DFT results

formula, system, functional, remark, distance from the N solute to the nearest Al atom [Å], distance from the N solute to the nearest Sc atom [Å], Voronoi atomic volume of segregated N [Å³]
Al₃Sc(111) / SiO₂(0001) α-quartz (O-terminated) coincidence interface containing interstitial N, "most stable site, solute coverage 1 atom per 0.87 nm², 3:4 coincidence cell, 30° rotation, SiO₂ strained 1.7% and 1.7%", r2SCAN, "an idealized interface, with no sites tried inside the SiO2; the partner has distorted; a lower structure may exist", 1.92, 2.04, 13.5